DFT results

With r2SCAN, we obtain for Ba$_{3}$Zn$_{2}$NpO$_{9}$ (No. 164) a heat of formation of -2.52 eV per atom.
Calculations on MgPd$_{2}$F$_{8}$ (No. 12) with r2SCAN yield a heat of formation of -2.04 eV per atom.
With r2SCAN, we obtain for Nb12Ga3Ge (Pmmm) a heat of formation of -0.26 eV per atom.
Calculations on Ra$_{3}$Ir(CN)$_{3}$ (No. 176) with r2SCAN yield a heat of formation of -0.68 eV per atom.
With r2SCAN, we obtain for Na$_{2}$Mg$_{2}$F$_{7}$ (No. 227) a heat of formation of -3.11 eV per atom.
Calculations on Na$_{3}$LiTc$_{2}$O$_{6}$ (No. 12) with r2SCAN yield a heat of formation of -1.88 eV per atom.
Calculations on Cd$_{2}$Sn$_{2}$Sb$_{3}$P (No. 5) with r²SCAN+rVV10 yield a heat of formation of -0.06 eV per atom.
With r²SCAN+rVV10, we obtain for Bi$_{3}$InSe$_{6}$ (No. 11) a heat of formation of -0.48 eV per atom.
Calculations on RbTiP$_{2}$O$_{7}$ (No. 14) with r²SCAN+U yield a heat of formation of -2.77 eV per atom.
Calculations on Ba$_{2}$AgHfSe$_{5}$ (No. 36) with r²SCAN+rVV10 yield a heat of formation of -1.56 eV per atom.
Calculations on LuAcS$_{3}$ (No. 63) with r2SCAN yield a heat of formation of -2.46 eV per atom.
Calculations on TlPbCoCl$_{5}$ (No. 15) with r²SCAN+U+rVV10 yield a heat of formation of -1.14 eV per atom.
With r²SCAN+rVV10, we obtain for La$_{2}$SeCl$_{2}$ (No. 166) a heat of formation of -2.41 eV per atom.
Calculations on CmBr$_{2}$F (No. 160) with r²SCAN+rVV10 yield a heat of formation of -2.83 eV per atom.
With r2SCAN, we obtain for Li$_{2}$PaZrS$_{4}$ (No. 10) a heat of formation of -1.72 eV per atom.
Calculations on Ce$_{2}$ICl$_{5}$ (No. 6) with r²SCAN+U yield a heat of formation of -2.54 eV per atom.
Calculations on Ni$_{12}$CuSb$_{3}$ (No. 123) with r2SCAN yield a heat of formation of -0.06 eV per atom.
With r2SCAN, we obtain for K$_{2}$Cu(SeO$_{4}$)$_{2}$·6H$_{2}$O (No. 14) a heat of formation of -1.11 eV per atom.
With r²SCAN+rVV10, we obtain for C$_{18}$H$_{30}$N$_{4}$S$_{2}$ (No. 2) a heat of formation of -0.10 eV per atom.
With r²SCAN+rVV10, we obtain for RbLiSbCl6 (P312) a heat of formation of -1.51 eV per atom.
Calculations on TaCoNi$_{6}$ (No. 123) with r2SCAN yield a heat of formation of -0.13 eV per atom.
With r2SCAN, we obtain for BaMg$_{2}$Ga$_{4}$ (No. 71) a heat of formation of -0.30 eV per atom.
Calculations on La$_{2}$Pt$_{3}$AgSi$_{4}$ (No. 115) with r2SCAN yield a heat of formation of -1.02 eV per atom.
With r2SCAN, we obtain for Ca$_{2}$Zn$_{17}$ (No. 166) a heat of formation of -0.20 eV per atom.